First-principles data

the SrPt$_{3}$Si$_{2}$ (10$\bar{1}$0) surface in P6$_{3}$/mmc, hexagonal (3.6 Å thick film) was studied in DFT-HSE06 (remark: doubtful: it includes the strain energy of another functional's geometry), where its specific surface energy equals 1.59 J/m^2. the Ti$_{3}$Rh$_{2}$Pd (110) surface in P4/mmm, tetragonal (4.1 Å thick film) was studied in DFT-PBEsol, where its specific surface energy equals 2.05 J/m^2. Within HISS, the CaLa$_{2}$Pt$_{2}$PdSn$_{3}$ (010) surface in Amm2, orthorhombic (13.1 Å thick film) (remark: doubtful: it includes the strain energy of another functional's geometry) is found to have a specific surface energy of 1.16 J/m^2. Within DFT-HSE06, the NiPtBi$_{2}$ (10$\bar{1}$0) surface in P$\bar{3}$m1, trigonal (11.1 Å thick film) (remark: doubtful: it includes the strain energy of another functional's geometry) is found to have a specific surface energy of 0.67 J/m^2.